silicon dangling bond bonded to three N with As substituted for the silicon atom, near the interface of Si$_3$N$_4$ on the polar faces of Al$_{0.25}$Ga$_{0.75}$N, interface 2 between Al$_{0.25}$Ga$_{0.75}$N (N face, (000$\bar{1}$)) and amorphous Si$_3$N$_4$, 5.1 Å into the Si$_3$N$_4$; HISS (remark: one site in one model; the same calculation in HSE06 missed its lab check); ε(0/-1) − E$_{VBM}$, Al$_{0.25}$Ga$_{0.75}$N 3.52 eV; ε(-1/-2) − E$_{VBM}$, Al$_{0.25}$Ga$_{0.75}$N 4.13 eV